Calculated properties

* α-cristobalite SiO₂(101) surface with 4.9 single silanol groups per nm², band of the rock of CH3 bonded to N (mixed with the antisymmetric deformation of CH3 bonded to N; the highest in wavenumber of 3 such; 2 modes per cell) at the reacting site after the step O-Mo(NMe2)3* → O-MoH(NMe2)2* + MeN=CH2 (earlier: Mo(NMe2)4 binds at O-H and loses NMe2 as HNMe2), in-plane cell area of 1.6 nm²: r²SCAN+rVV10 (remark: such values missed their lab check in r2SCAN+rVV10; the product may have lower forms) harmonic vibrational frequency (intensity-weighted average) 1277 cm^-1